DFT results

[r²SCAN+rVV10] atomic Cl adsorbed on hydroxylated bixbyite Y2O3(111), with 3.1 bridging OH per nm², at an adsorbate coverage of 0.52 per square nanometre (remark: the gap nearly closes, so it's sensitive to the cell and method): length of the shortest adsorbate-to-surface Cl-Y bond = 2.98 Å